Calculated properties

| formula | symmetry | functional | theoretical onset above band gap [eV] | onset of direct absorption at 10 per μm [eV] | direct absorption at 589 nm [per μm] | efficiency of an ideal solar cell 0.5 μm thick by direct absorption [%] |
|---|---|---|---|---|---|---|
| C11H10AuCl4N | #2 | r2SCAN+rVV10 shifted to the HSE06 gap | 0.86 | 3.29 | 0.23 | 11.0 |
| GaSiS3 | #162 | r2SCAN+rVV10 shifted to the HSE06 gap | 0.43 | 2.75 | 0.00 | 7.8 |
| Na2YHgF8 | #2 | r2SCAN shifted to the HSE06 gap | 0.08 | 2.63 | 0.00 | 14.9 |
| YS2 | P21/c | r2SCAN shifted to the HSE06 gap | 1.62 | 2.81 | 0.030 | 3.7 |
| Cs2Au2ThSe4 | #12 | r2SCAN+rVV10 shifted to the HSE06 gap | 0.22 | 2.53 | 2.1 | 22.3 |
| FeAm2SbO7 | #74 | r2SCAN+U shifted to the HSE06 gap | 0.09 | 2.55 | 0.00 | 16.5 |
| CsPbNpO6 | #74 | r2SCAN shifted to the HSE06 gap | 0.63 | 3.18 | 0.00 | 5.5 |
| C9H4S4 | C2/c | r2SCAN+rVV10 shifted to the HSE06 gap | 0.00 | 2.89 | 0.00 | 8.6 |
| Sr2AlMoO6 | I4/mmm | r2SCAN+U shifted to the HSE06 gap | 1.83 | 3.20 | 0.26 | 4.4 |
| GdZnSbO | #129 | r2SCAN shifted to the HSE06 gap | 0.80 | 2.74 | 7.3 | 14.3 |
| Hg2GeSiP4 | #82 | r2SCAN shifted to the HSE06 gap | 0.24 | 2.35 | 4.7 | 26.7 |
| Li2TlGaO4 | #121 | r2SCAN shifted to the HSE06 gap | 0.04 | 3.25 | 0.00 | 10.0 |
| iron(II) molybdate (FeMoO4) | #13 | r2SCAN+U shifted to the HSE06 gap | 0.24 | 2.98 | 7.1 | 24.2 |
| FrPd2O3 | #166 | r2SCAN shifted to the HSE06 gap | 0.28 | 2.77 | 0.00 | 13.0 |
| LiBiSnCl6 | P-31c | r2SCAN shifted to the HSE06 gap + SOC | 0.08 | 2.90 | 0.00 | 14.0 |
| Sr3Sb2Te2S4 | #166 | r2SCAN+rVV10 shifted to the HSE06 gap | 0.33 | 2.01 | 14 | 26.0 |
| kesterite-type copper zinc germanium sulfide | - | r2SCAN shifted to the HSE06 gap | 0.08 | 2.64 | 2.9 | 22.4 |
| KNi2S3 | R-3m | r2SCAN shifted to the HSE06 gap | 0.05 | 1.83 | 25 | 30.3 |
| K2CoSnO4 | #82 | r2SCAN+U shifted to the HSE06 gap | 0.51 | 4.38 | 0.00 | 4.4 |
| Lu2PuO6 | #71 | r2SCAN shifted to the HSE06 gap | 0.21 | 2.54 | 1.8 | 20.1 |
| KMnPuSe3 | #63 | r2SCAN+rVV10 shifted to the HSE06 gap | 0.04 | 3.28 | 0.00 | 9.4 |
| Na4Ag2BiP | #38 | r2SCAN shifted to the HSE06 gap | 0.37 | 1.61 | 25 | 26.0 |
| LiGaVO4 | C2/m | r2SCAN+U shifted to the HSE06 gap | 0.12 | 3.23 | 0.00 | 7.1 |
| TlCuPuS3 | #63 | r2SCAN shifted to the HSE06 gap | 0.73 | 1.81 | 21 | 14.1 |